Simulation summary

c-silicon, boron at a substitutional site adjacent to lithium in an interstitial position (B(Si)–Li(i)), defect charge of 0 by DFT (r2SCAN) (remark: such values missed their lab check; one k-point can split like atoms by about 0.3 eV; the frozen core may make Si's shifts 10 to 20% too large) -> Si 2p core-electron binding energy shift ΔCEBE referenced to defect-free bulk (initial-state model, mean of 3 atoms at a distance of 2.1 Å from the defect centre) 0.12 eV, Si 2p core-electron binding energy shift ΔCEBE referenced to defect-free bulk (initial-state model, mean of 3 atoms at a distance of 3.0 Å from the defect centre) 0.18 eV, Si 2p initial-state CLS (binding-energy scale, perfect-crystal reference) of one atom at a distance of 3.2 Å from the defect centre 0.02 eV, Si 2p core-electron binding energy shift ΔCEBE referenced to defect-free bulk (initial-state model, mean of 3 atoms at a distance of 3.6 Å from the defect centre) 0.15 eV, Si 2p initial-state CLS (binding-energy scale, perfect-crystal reference) of one atom at a distance of 4.0 Å from the defect centre -0.03 eV, Si 2p core-electron binding energy shift ΔCEBE referenced to defect-free bulk (initial-state model, mean of 3 atoms at a distance of 4.7 Å from the defect centre) -0.08 eV